At the PBEsol on r2SCAN geometries level, one impact of a neutral 75 eV Ar atom on p(2×2) asymmetric-dimer model of clean Si(100) (0° off normal, aimed 0.1 Å from the uppermost Si, initial line of flight 0.10 Å from top Si and 1.82 Å from Si at depth 1.4 Å, T_sub = 0 K, at the time step with the largest force on the projectile) (remark: not checked against measurements; one trajectory, not a mean) shows a relative potential energy (reference: substrate at rest, projectile far from the surface) of 29.00 eV.

At the r²SCAN level, one impact of a neutral 48 eV Ar atom on graphite (0001) (incident along the normal, aimed at a point 0.1 Å from the highest C atom, on a line that passes 0.10 Å from C at the top and 1.36 Å from C at the top, slab at 0 K, at the moment of the greatest force on the projectile) (remark: not checked against measurements; one trajectory, not a mean) shows a relative potential energy (reference: substrate at rest, projectile far from the surface) of 21.99 eV.

At the RPBE on r2SCAN geometries level, one impact of a neutral 4 eV Xe atom on clean (111) surface of platinum (incident angle 45° (0° = normal), undeflected path 1.34 Å from one Pt and 1.03 Å from a second, both in the topmost layer, sample at 0 K, frame with the highest force on the projectile) (remark: not checked against measurements; one trajectory, not a mean) shows a relative potential energy (reference: substrate at rest, projectile far from the surface) of 2.54 eV.

At the r²SCAN level, one impact of a neutral 8 eV He atom on clean (100) surface of tungsten (incident along the normal, on a line that passes 1.81 Å from W at the top and 1.89 Å from W at the top, slab at 0 K, at the moment of the greatest force on the projectile) (remark: not checked against measurements; one trajectory, not a mean) shows a relative potential energy (reference: substrate at rest, projectile far from the surface) of 7.42 eV.

According to r2SCAN+rVV10 on r2SCAN geometries, one impact of a neutral 15 eV Ar atom on monoclinic HfO2(-111) after fluorination to a coverage of 18.3 F/nm² (incident along the normal, aimed at a point 0.1 Å from the highest Hf atom, on a line that passes 0.54 Å from F 1.8 Å above the top and 0.10 Å from Hf at the top, slab at 0 K, at the moment of the greatest force on the projectile) (remark: not checked against measurements; one trajectory, not a mean) has a relative potential energy (reference: substrate at rest, projectile far from the surface) of 5.37 eV.

At the RPBE on r2SCAN geometries level, one impact of a neutral 15 eV Ar atom on rearranged form of amorphous SiO2 with F (incident along the normal, aimed at a point 0.1 Å from the middle of the widest gap between the top atoms, on a line that passes 1.84 Å from F 0.5 Å below the top and 1.56 Å from O 1.2 Å below the top, slab at 0 K, at the moment of the greatest force on the projectile) (remark: not checked against measurements; one trajectory, not a mean; a learned potential made the glass) shows a relative potential energy (reference: substrate at rest, projectile far from the surface) of 8.25 eV.